Calculated properties

NiO, nanosheet, +2% in-plane biaxial strain | PW91 | density of electronic states g(E) within roughly 0.2 eV on either side of the Fermi level: 0.672 states/eV per atom | spin polarization around the Fermi energy: -51.01 % | maximum site-projected spin moment: 1.013 Bohr magnetons
RuO2 in P42/mnm, at 1.5 GPa | DFT (PBE) | relative volume change: -0.587 %
Si4GeCSn2 in Cm, +0.75% biaxial strain in the (001) plane | MACE-MPA-0 (machine-learned potential) | atomic volume: 21.3 Å^3/atom
spinel MgGa2O4 in Fd-3m | DFT (PBE) | computed band gap E_g: 3.09 eV
ordered GaP₀.₂₅As₀.₇₅ in #156, pressurized to 6 GPa | GFN1-xTB (tight binding) | atomic volume: 21.7 Å^3/atom
cubic SrTiO3 in Pm-3m, at 6 GPa | DFT (PBEsol) | lowest optical-branch frequency at the BZ center (negative for an imaginary mode): 87.05 cm^-1 | orientationally averaged electronic relative permittivity ε_r,∞: 6.307 | zero-frequency electronic refractive index (directional average): 2.511 | linear birefringence (e-ray index minus o-ray index): 0.000; vs experimental value: SrTiO3 (Pm-3m) at ambient pressure: refractive index 2.41 (visible light); SrTiO3 (perovskite, Pm-3m) at ambient pressure: electronic permittivity 5.2; SrTiO3 (phase not stated) at ambient pressure: size of the birefringence 0.001 (single crystal, 99% 18O-substituted, ferroelectric, approximate low-temperature maximum, zero field, rotating analyzer)
Ag₂CuSn₃ in #194 | DFT (r2SCAN) | ΔE_f: 0.07 eV atom⁻¹
Pb₂Mn₂Si₂O₉ in #20 | PBE+U | ΔE_f: -2.30 eV atom⁻¹
MnFeCo₂ in #35 | DFT (PBE) | lattice constant a: 2.791 Å | unit-cell parameter b: 4.041 Å | unit cell dimension c: 16.05 Å | theoretical density: 8.388 g/cc | average distance from each atom to its closest neighbor: 2.441 Å
Ba₂EuGe₂ in #96 | PBE+U | lattice constant a: 6.294 Å | unit cell dimension c: 16.76 Å
SnS₂O₆ in #205 | DFT (PBE) | ΔE_f: -1.21 eV atom⁻¹
CoNi₃Si₈ in #221, +2.25% shear, axes [001] and [110] | DFT (PBE) | computed band gap E_g: 0.00 eV